r2SCAN+rVV10 run on Pnma LaYO3(100) on Fm-3m Ag(110) (remark: this method missed its lab check) finished: bulk static dielectric constant of the film material along the film normal = 27.6, high-frequency relative permittivity ε_∞ of the film's bulk crystal along the interface normal = 4.32
r2SCAN+rVV10 run on HfO2(100) (Pca2_1) deposited on cubic Cu(100) (remark: this method missed its lab check) finished: bulk static dielectric constant of the film material along the film normal = 18.5, high-frequency relative permittivity ε_∞ of the film's bulk crystal along the interface normal = 4.67